First-principles data

* PdNiP (space group P-62m), on the lattice of FeNiP: SCAN+rVV10 density of states within about 0.2 eV of the Fermi energy 0.463 states/eV per atom
* Lu2Pd2Ge (space group Immm): PBEsol density of states within about 0.2 eV of the Fermi energy 0.612 states/eV per atom, G_VRH 34.52 GPa, modulus of elasticity (Hill average) 94.28 GPa, Drude ħω_p (rms average over x, y and z) 4.321 eV, direction-averaged ρλ 13.22 10⁻¹⁶ Ω m², Voigt-Reuss-Hill Poisson ratio ν_VRH 0.365